First-principles data

compound	theory	C-H distance in the transition state (breaking bond) [Å]	magnitude of the transition state's imaginary frequency (rigid slab) [cm-1]	net Bader charge on the adsorbate in the transition state [e]	zero-point correction to the forward barrier [eV]
elementary step CH₃C(CH₂)C(CH₂)(CH₃)O* + * → CH₃C(CH)C(CH₂)(CH₃)O* + H* on Ru(0001)	rev-vdW-DF2	1.62	826	-0.97	-0.15